First-principles data

Within HSE06 hybrid DFT, a Ga vacancy near the SiO2/GaN(1-100) interface (6.3 Å from the interface 1 plane, in GaN, coordinated to 4 N) (remark: one site in one model; a metastable level; the defect moves or rebonds away from this site; a broken-symmetry spin state; this method missed its lab check; includes rebonding) is found to have a position of the vertical +2 → +1 level above the top of the valence band of GaN of 1.94 eV, an E_relax after vertical transition (+2 → +1) of 0.97 eV and a total mass-weighted displacement, +2/+1 of 12.3 amu^½ Å.
Within HSE06 hybrid DFT, interstitial H in the near-interface region of the HfO2/GaN(0001) system (defect 2.5 Å deep in GaN from interface 1, gallium face (0001) in contact with HfO2, attached to 1 N when its charge is +1 and 3 Ga when it is -1) (remark: one site in one model; a metastable level; this method missed its lab check) is found to have a position of the vertical 0 → -1 level above the top of the valence band of GaN of 3.07 eV, an E_relax after vertical transition (0 → -1) of 1.17 eV, a position of the vertical -1 → 0 level above the top of the valence band of GaN of 0.96 eV, an E_relax after vertical transition (-1 → 0) of 0.94 eV and a total mass-weighted displacement, 0/-1 of 2.3 amu^½ Å.